First-principles data

Crystal, Space group, Case, Method, Remark, Result
NbTa₂CrC₄, R3m, "Mn_{Nb} center, site fraction 1/4", HSE12, -, "near-Fermi-level density of states (DOS, window half-width ≈ 0.4 eV) 0.208 states/eV per atom; spin polarization near the Fermi level 12.46 %; total magnetic moment per cell 14.34 Bohr magnetons; highest spin magnetic moment among all atomic sites 3.880 Bohr magnetons"
NbW7, R-3m, -, HISS, -, "near-Fermi-level density of states (DOS, window half-width ≈ 0.4 eV) 0.261 states/eV per atom"
Hf₅Te₄, I4/m, "Y_{Hf} center (12-fold site), doped with 20% yttrium", SG4, -, "near-Fermi-level density of states (DOS, window half-width ≈ 0.4 eV) 0.724 states/eV per atom"
RhNiMo₂Ti₄, P4/mmm, -, DFT-r2SCAN, -, "near-Fermi-level density of states (DOS, window half-width ≈ 0.4 eV) 0.609 states/eV per atom; enthalpy of mixing ΔH_mix from the Fm3̄m end members Ti₂MoNi and Ti₂MoRh -5.382 meV per atom"
Ni₂CoRuSi₈, Fmmm, "Al_{Ni} center, site fraction 1/4", DFT-r2SCAN, -, "near-Fermi-level density of states (DOS, window half-width ≈ 0.4 eV) 0.201 states/eV per atom"
Au₅AgLa₂Ca, Amm2, -, vdW-DF2, -, "near-Fermi-level density of states (DOS, window half-width ≈ 0.4 eV) 0.639 states/eV per atom"
Ga₄Ir₂Sr₃, C2/m, -, r2SCAN+SOC, -, "near-Fermi-level density of states (DOS, window half-width ≈ 0.4 eV) 0.568 states/eV per atom"
NiWTi₂, Cmmm, -, DFT-r2SCAN, "doubtful: the cells may be in different spin or electronic states, so their differences needn't come from the stated change", "near-Fermi-level density of states (DOS, window half-width ≈ 0.4 eV) 0.884 states/eV per atom; modulus of rigidity (Hill average) 58.65 GPa; VRH Young's modulus 158.7 GPa"
Fe3Co2PtNi6, P3m1, -, optB88-vdW, -, "near-Fermi-level density of states (DOS, window half-width ≈ 0.4 eV) 1.255 states/eV per atom; spin polarization near the Fermi level -54.60 %; highest spin magnetic moment among all atomic sites 2.644 Bohr magnetons"
CaCoNiGe2, I-4m2, "Fe substituting for Co, 1 in 5", DFT-HSE06, -, "near-Fermi-level density of states (DOS, window half-width ≈ 0.4 eV) 0.309 states/eV per atom; spin polarization near the Fermi level 15.70 %; total magnetic moment per cell 10.31 Bohr magnetons; highest spin magnetic moment among all atomic sites 3.222 Bohr magnetons"
FeSi, Pm3̄m, "Ge_{Si} center, site fraction 1/16", DFT-PBEsol, -, "near-Fermi-level density of states (DOS, window half-width ≈ 0.4 eV) 0.497 states/eV per atom"
Ti3Ni2Au3, P-62m, "Ta substituting for Ti, 1 in 9", DFT-r2SCAN, "doubtful: the average over energy may be far from the value at the Fermi level itself, and can even change the other way", "near-Fermi-level density of states (DOS, window half-width ≈ 0.4 eV) 0.787 states/eV per atom"
IrCo5, P-62m, "Zn substituting for Co (next to 9 Co and 3 Ir), 1 in 30", N12, -, "near-Fermi-level density of states (DOS, window half-width ≈ 0.4 eV) 1.273 states/eV per atom; spin polarization near the Fermi level -21.36 %; highest spin magnetic moment among all atomic sites 1.631 Bohr magnetons"
Ir₂La₅Sb, Fmmm, "V_{Sb}⁰ center, cell size N_atoms = 32", DFT-PBEsol, -, "near-Fermi-level density of states (DOS, window half-width ≈ 0.4 eV) 0.951 states/eV per atom"
In₃Al₂YTe₆, C2/m, -, DFT (LDA), -, "near-Fermi-level density of states (DOS, window half-width ≈ 0.4 eV) 0.299 states/eV per atom"
Pt₂YSrP₂, P3̄m1, -, vdW-DF-cx, -, "near-Fermi-level density of states (DOS, window half-width ≈ 0.4 eV) 0.344 states/eV per atom"